Simulation summary

HSE06 gives In2Si2O7 [Fd-3m] a computed bandgap energy of 3.71 eV.
HSE06 predicts that Sn5SSe4 [I4/mmm] (remark: without LO-TO splitting) has a top zone-centre optical mode of 179 cm^-1.
r2SCAN gives HfZrLiAg [P4mm] a theoretical density of 8.028 g/cm³, a mean nearest-neighbor separation of 2.865 Å, an a-axis lattice constant of 3.129 Å, a c-axis length of 8.125 Å and an average distance from the Li site to its 14 nearest neighbors of 3.161 Å.
SevenNet-0 (machine-learned potential) predicts that Zn<sub>4</sub>STe<sub>3</sub> [Pmm2] has an atomic volume of 27.1 Å3/atom.